First-principles data

ordered Mg0.2Zn0.8Se0.2Te0.5S0.3 (space group Pm, No. 6) by HSE06 (remark: doubtful: it includes the strain energy of another functional's geometry) -> enthalpy of mixing ΔH_mix from the R3m end members MgZn4SeTe4 and MgZn4SeS4 18.05 meV atom⁻¹